rev-vdW-DF2 predicts that HI on Si-terminated tetragonal WSi2(112) in the presence of preadsorbed iodine (6.4 × 10¹⁴ atoms/cm²) (1.24 nm² cell) (remark: this method missed its lab check on clean surfaces; the surface itself rearranges) has a chemisorption or physisorption energy (negative if bound) of -0.28 eV.
HISS + one-dimensional multiphonon theory with HSE06 coupling gives a tungsten interstitial in monoclinic HfO2 (net spin 0 μB at charge 0 and 1 μB at charge -1) (remark: the spin is unsure; a lower electronic state was found; such values missed their lab check badly, and real capture can be far faster) a direct multiphonon-emission cross section for conduction-band electron capture at 300 K, q = 0 of 1.7e-17 cm².
HSE06 gives a defect pair of hafnium at the aluminum position and calcium at the aluminum position in alpha-Al2O3 (charge -1, spin 1/2, about C3 symmetry, nucleus: Al with 6 O at 1.84 to 2.01 Å, 3.52 Å from the atom with the most spin, mean of 3 alike) (remark: the isotropic part lacks core polarization) an a_iso(²⁷Al) of 2.63 MHz and a ²⁷Al anisotropic hyperfine constant b (A∥ = a + 2b) of 0.58 MHz.
HSE06 at r²SCAN's lattice gives a defect pair of silicon at the yttrium position and germanium at the yttrium position in bixbyite Y2O3 (charge -2, C1 symmetry, local vibrational mode: the 2nd highest of 3, mainly a stretch of O-Si) (remark: its lab check passed, but had no case like this) a harmonic wavenumber of 778 cm^-1.
RPBE ΔSCF on r²SCAN+rVV10 geometries predicts that a surface Rh atom (bonded to H and 9 Rh; level with the adsorbate-free surface's top heavy atom; one of 2 alike) beside the adsorbed product of the step NH2* → NH* + H* (earlier: NH2 is adsorbed alone) on clean Rh(111) surface (coverage 1.01 per nm²) (remark: the product may have lower forms) has a Rh 3d5/2 core-level binding energy relative to EF (calibrated against one experimental peak) of 306.83 eV and a Rh 3d5/2 CLS relative to the substrate component of -0.39 eV.
optB88-vdW//rev-vdW-DF2 gives Nb(CH3)3Cl2 on the CH3-modified NbSi2(10-12) slab (silicon termination, initial CH3 surface density 6.5 per nm²) (1.53 nm² cell) (remark: the same calculation in rev-vdW-DF2 missed its lab check on clean surfaces; the surface itself rearranges; may include a further rebuilding of the surface) a chemisorption or physisorption energy (negative if bound) of -0.73 eV.
HSE06 (partly with r²SCAN force constants) + T-matrix and Boltzmann transport predicts that arsenic at the nitrogen position in beta-Si3N4 (6h N site, charge -2, As relaxed off the site, no free-carrier scattering, averaged over directions) (remark: the same calculation in r2SCAN missed its lab check on dopants that give free carriers; the defect's scattering is probably a little low; may not be converged in the phonon mesh; this method makes the pure crystal's conductivity far too high) has a κL at 300 K with 1 × 10¹⁷ defects/cm³ of 203 W/m-K, a kL (300 K, defect conc. 1e18 cm⁻³) of 194 W/m-K, a lattice thermal conductivity at 300 K for a defect concentration of 1 × 10¹⁹ cm⁻³ of 144 W/m-K and a κL at 300 K with 1 × 10²⁰ defects/cm³ of 62.2 W/m-K.
r2SCAN gives C on Si's site near the interface of SiO2 on 4H-SiC(1-100) (1.3 Å into the 4H-SiC from interface 2, at a site bonded to 3 C + 1 O) (remark: one site in one model; one charge is only metastable; includes a wider rearrangement of the stack; its rebonding leaves an atom further out short of a bond; the same calculation in HSE06 missed its lab check) a (+2/+1) charge transition level above the VBM of 4H-SiC of -1.65 eV.
r2SCAN gives potassium at the gallium position in ordered Ga0.75Al0.25P (space group P-43m) (an ordered alloy) (remark: this charge state isn't settled) a QTAIM charge of the K atom with the defect in the +1 charge state of 0.75 e.
TASK on r²SCAN geometries predicts that B-substituted GaN (P63mc, Ga-site dopant fraction 6.25%, dopant concentration 2.7×10²¹ cm⁻³) (periodic array of neutral dopants, at the undoped r2SCAN lattice, no spin-orbit coupling) (remark: not checked against measurements) has a theoretical band gap of the pristine host of 2.987 eV and a theoretical gap between occupied and unoccupied bands of the doped supercell at the sampled k-points of 2.813 eV.
r2SCAN gives beryllium-doped c-BN (F-43m) (Be on 3.12% of B sites, 2.7×10²¹ Be atoms per cm³) (periodic array of neutral dopants, at the undoped r2SCAN lattice, no spin-orbit coupling) (remark: not checked against measurements) an EV(doped) − EV(undoped) with the host cores aligned of 0.140 eV, a band-unfolding weight of the VBM state of 96 %, a Be share of the VB edge of 1.8 %, a ΔEC on doping (host-core aligned) of 0.113 eV, a spectral weight PKm(k) of the conduction band edge state of 99 % and an atom-projected weight of Be at the conduction band edge EC of 1.3 %.
r²SCAN on HSE06 geometries predicts that In on Ga's site next to interstitial O in beta-Ga2O3 (space group C2/m) (charge -1, spin 1/2, on the Ga site with 6 O at a mean 2.00 Å, about C1 symmetry, nucleus: Ga with 6 O at 1.92 to 2.13 Å, 2.68 Å from the atom with the most spin) (remark: this charge is never the stable one) has a ⁶⁹Ga quadrupole coupling constant of 18.2 MHz and an integrated spin magnetization in the atom's Voronoi volume of -0.003 electrons.
RPBE on r²SCAN geometries gives platinum at the tungsten position in WN (space group Pm-3m) (remark: not checked against measurements) a defect formation energy of dissolved Pt, chemical potentials fixed by bulk Pt and bulk W of 3.14 eV.
r2SCAN predicts that a regular Hf-O bond near the interface of HfSiO4 on Si(001) (1.4 Å into the amorphous HfSiO4 from interface 1, the upper (001) face of Si against HfSiO4, total charge 0, reaction: Hf-O + H2 → Hf-H + H-O) (remark: one path at one site in one model; not checked against measurements) has a forward reaction barrier of 2.56 eV, an energy of the transition state relative to the final state of 0.22 eV and a reaction energy, ΔE of 2.33 eV.
r²SCAN ΔSCF predicts that an O atom (neighbours In at 2.06 Å (which has 5 O), In at 2.09 Å (4 O), In at 2.10 Å (5 O); 2.63 Å from the defect) at interstitial H (charge -1; as H on metal; nearest metals Zn at 1.8 Å, In at 2.0 Å, In at 3.3 Å, In at 3.3 Å and In at 3.4 Å) in amorphous In-Zn-O with In:Zn = 5:1 (remark: not checked against measurements; a learned potential made the glass; usually not the lowest form at this charge; without the cell's charged background, about 0.2 eV higher per unit of positive charge) has an EB(O 1s) − ⟨EB(O 1s, defect-free film)⟩ of -0.08 eV.
r²SCAN-D4/SMD//B3LYP-D4 gives the aqueous reaction NH2OH + GeH3(GeH3) → GeH3(ONH2) + GeH4 (undissociated molecules at 1 mol/L in pure water, no explicit solvent) (remark: checked against only a few measurements) a ΔG of reaction (25 °C) of 13.0 kJ/mol.